{"formula": "rhombohedral Ba4Sr5Mn8GeO27", "sg": "R-3m", "xc": "r2SCAN", "V/N [Å3/atom]": 13}
{"formula": "orthorhombic BaHfTeSe2", "sg": "Pnma", "xc": "r2SCAN+rVV10", "V/N [Å3/atom]": 29}
{"formula": "rhombohedral LaAgO2", "sg": "R-3m", "case": "(01-12) facet", "xc": "r2SCAN", "r2SCAN molecular adsorption energy of H2O [eV]": -0.70}
{"formula": "trigonal Hf6Ta19C21N6", "sg": "P-31m", "case": "(0001) facet", "xc": "r2SCAN", "E_vac − E_F [eV]": 3.9}